Computed values

MgBeS₂ (space group I4̄2d, #122) was studied in r2SCAN+rVV10, where its enthalpy of formation equals -1.39 eV/atom.
Sc₃AuO (space group I4/mcm, #140) was studied in DFT (r2SCAN), where its total magnetic moment per atom equals 0.00 μ_B/atom.
FeNb₃S₆ (space group P6₃22, #182) was studied in DFT (r2SCAN), where its shear modulus equals 58 GPa and its modulus of elasticity equals 142 GPa.
chalcopyrite CdSiAs₂ (space group I4̄2d, #122) was studied in r2SCAN with the gap of HSE06, with independent particles, where its film extinction coefficient at 365 nm equals 1.80 and its thin-film refractive index (n) at λ = 365 nm equals 3.62.
Sr2FeAl3O8 (space group P21) was studied in derived from displacements and Berry phases for the dielectric response (r2SCAN+U), where its mean infrared-active phonon frequency equals 132 cm⁻¹.
Within r2SCAN+rVV10, an YAgS₂(0001) slab (space group R3m, #160) is found to have a surface formation energy of 0.67 J/m^2.
δ-TaN (space group Fm3̄m, #225) was studied in DFT (r2SCAN), where its current spin polarization P (majority minus minority) equals 0.00 %, its ωp,min over all directions equals 10.89 eV, its maximum directional plasma frequency ωp,max equals 10.89 eV, its electron mean free path–resistivity product λρ_0 equals 4.7 10⁻¹⁶ Ω m², its resistivity × electron MFP, best axis equals 4.7 10⁻¹⁶ Ω m² and its resistivity–mean free path product along the least favorable axis equals 4.7 10⁻¹⁶ Ω m².
Within DFT (r2SCAN), an Y₅Ir₄Ge₁₀(101) slab (space group P4/mbm, #127) is found to have a surface formation energy of 1.44 J/m^2.
Within r2SCAN+rVV10, K₅ThF₉ (space group Cmc2₁, #36) is found to have a total magnetic moment per atom of 0.00 μ_B/atom.
MgCdSn2P4 (space group I-4) was studied in DFT (r2SCAN), where its BTE-calculated LTC along the a axis at 300 K using r2SCAN equals 15.29 W/m·K, its lattice thermal conductivity along the b axis at 300 K (BTE, r2SCAN) equals 15.29 W/m·K, its lattice thermal conductivity along [001] at 300 K obtained by solving the BTE with r2SCAN force constants equals 15.65 W/m·K, its phonon mean-free-path at a normalised accumulated thermal conductivity of 0.5 at 300 K (Peierls–Boltzmann equation, r²SCAN) equals 338.3 nm, its average lattice thermal conductivity κL at 300 K without isotope scattering (Boltzmann transport equation, r2SCAN) equals 16.26 W/m·K and its four-phonon (4ph) share of scattering among the phonons responsible for heat transport at 300 K from the Peierls–Boltzmann equation in r2SCAN equals 12.8 %.
a NaAlTe₂(110) slab (space group I4/mcm, #140) was studied in DFT (r2SCAN) (remark: may be polar), where its surface formation energy equals 0.68 J/m^2.
Within DFT (r2SCAN), Li₂MgGeO₄ (space group Pmn2₁, #31) is found to have a D_calc of 3.38 g/cm³, an energy above the convex hull of competing phases of -14 meV/atom and an E_coh of 4.87 eV/atom.
Within DFT (r2SCAN), Bi₆GaO₁₂ (space group R3̄, #148) (remark: the magnetic order is undecided) is found to have a largest local moment of 0.13 μ_B, a net magnetization of 0.07 T, a magnitude of the spin polarization at the Fermi level of 3 % and a magnetic energy difference ΔE = E_other − EFM (lowest-energy other order) of 1 meV per magnetic atom.
aluminate sodalite Sr₄Al₆WO₁₆ (space group I4̄3m, #217) was studied in a fit to the RPA's screening (on r2SCAN's bands), where its screening parameter μ equals 1.32 Å⁻¹.
Ca2CoSi2O7 (space group P-421m) was studied in r2SCAN+U, with HSE06's ε∞, where its maximum electromechanical coupling coefficient k_t² equals 0.0 %, its maximum piezoelectric voltage constant g33 equals 23.5 mV m/N, its highest thin-film figure of merit for energy harvesting (e31,f²/ε) equals 0.5 GPa and its maximum thickness-shear electromechanical coupling coefficient k² equals 1.0 %.
Within DFT (r2SCAN), a calcite-type LuBO₃(101̄4) slab is found to have a valence band maximum below the vacuum level of 6.52 eV.